Simulation summary

4H-silicon carbide, tungsten-on-silicon substitution (W_Si), 4H polytype, charge -1, spin 3/2, on the hexagonal site of Si, about C3v symmetry, nucleus: C with 3 Si at 1.85 to 1.86 Å and 1 W at 2.03 Å, 2.03 Å from the atom with the most spin, mean of 3 alike / DD-PBE0 on HSE06 geometries / isotropic ¹³C hyperfine coupling constant -9.70 MHz / b(¹³C) (where A∥ = a + 2b) 0.64 MHz / net unpaired spin inside the atomic Voronoi polyhedron 0.075 electrons